First-principles data

Formula; Space group; System; Functional; Remark; Result
GaIn3P2As2; Cm; [010] axis strained uniaxially by -1%; MACE-MPA-0 (machine-learned potential); -; mean atomic volume 26.5 Å³/atom
Si3As4; P-43m; lattice parameters set to Ge3As4 values; r²SCAN+SOC; -; "isotropic shear modulus μ (Hill approximation) 38.69 GPa; polycrystalline Young's modulus (Hill) 91.17 GPa; c11 86.69 GPa; c12 27.44 GPa; c44 46.27 GPa"
SnAuPt2; Fm-3m; -; SevenNet-l3i5 (machine-learned potential); -; formation enthalpy -0.25 eV per atom
6H-SiC; P63mc; started as P63mc; LAK; doubtful: it includes the strain energy of another functional's geometry; energy per atom referenced to the Pmma structure -922.2 meV per atom